NiSi (Pnma), interstitial O, under 1 bar of O2, if no compound forms by r2SCAN meta-GGA (remark: not checked against measurements) -> log₁₀ ceq (dissolved O atoms per host atom, T = 100 °C) -5.2, log₁₀ ceq (dissolved O atoms per host atom, T = 400 °C) -4.9, log₁₀ ceq (dissolved O atoms per host atom, T = 800 °C) -4.8
RuTi (Pm3̄m), interstitial oxygen, at 1 bar O₂, assuming no compound formation by r2SCAN+rVV10 on rescaled r2SCAN geometries (remark: not checked against measurements; beyond the dilute limit, so only a formal value) -> log₁₀ ceq (dissolved O atoms per host atom, T = 100 °C) 17.5, log₁₀ ceq (dissolved O atoms per host atom, T = 400 °C) 7.8, log₁₀ ceq (dissolved O atoms per host atom, T = 800 °C) 3.4